First-principles data

free-standing (110) slab of tetragonal (P42/nmc) ZrO₂ with 2 cation layers, indexed on a 3.6 × 3.6 × 5.2 Å cell, bare, held to its symmetry by r²SCAN+rVV10 (remark: not checked against measurements; keeps its phase only while its symmetry is held) -> effective coordination number (ECN) in cation layer 1 from the surface, top and bottom averaged 4.7
unsupported (101) nanosheet comprising 8 cationic layers of orthorhombic Pca21-HfO₂, polar axis c, with 1 × (O replaced by N on the positive face and H⁺ added on the negative face) per 36 Å² cell by r²SCAN+rVV10 (remark: not checked against measurements) -> effective coordination number (ECoN) of cation layer 1 from the positive polar face 4.7, effective coordination number (ECoN) of cation layer 2 from the positive polar face 6.2, effective coordination number (ECoN) of cation layer 3 from the positive polar face 6.8, effective coordination number (ECoN) of cation layer 4 from the positive polar face 6.7, effective coordination number (ECoN) of cation layer 5 from the positive polar face 6.8, effective coordination number (ECoN) of cation layer 6 from the positive polar face 6.8
a free-standing (001) film of 6 cation layers cut from polar orthorhombic (Pca21) Hf0.5Zr0.5O2, polar axis c, Hf and Zr in alternate planes, with 2 × (O replaced by 2 F) on each face per 26 Å² cell, faces named by its polarization as cut by r²SCAN+rVV10 (remark: not checked against measurements; the film left that phase as it relaxed, and what it became depends on the search) -> effective coordination number (ECoN) of cation layer 1 from the positive polar face 6.9, effective coordination number (ECoN) of cation layer 2 from the positive polar face 6.7, effective coordination number (ECoN) of cation layer 3 from the positive polar face 6.7, effective coordination number (ECoN) of cation layer 4 from the positive polar face 6.7, effective coordination number (ECoN) of cation layer 5 from the positive polar face 6.7, effective coordination number (ECoN) of cation layer 6 from the positive polar face 6.9